Q: What does DFT (r2SCAN) give for a Re-on-Y substitution (Re(Y)) in trigonal YOF?
A: The Bader charge of the Re atom in charge state -4 is 0.06 e.

Task: estimate the DFT (r2SCAN) result for a Re-on-Al substitution (Re(Al)) in ordered In0.25Al0.75As (space group P-43m) (alloy with ordered site occupancies).
Answer: Bader charge of the Re atom in charge state +2 0.59 e, Bader charge of the Re atom in charge state +1 0.53 e, Bader charge of the Re atom in charge state 0 0.44 e and Bader charge of the Re atom in charge state -1 0.33 e

Task: estimate the DFT (r2SCAN) result for Re on Al's site in CuAu-ordered GaAlAs2 (space group P-4m2) (an ordered alloy).
Answer: Bader charge of the Re atom in charge state +2 0.57 e, Bader charge of the Re atom in charge state +1 0.50 e, Bader charge of the Re atom in charge state 0 0.41 e and Bader charge of the Re atom in charge state -1 0.32 e